Computed values

crystal	symmetry	method	remark	highest zone-center phonon frequency [cm⁻¹]
hexagonal LuAgO2 (lutetium silver oxide)	P6_3/mmc	PBEsol	without LO-TO splitting	660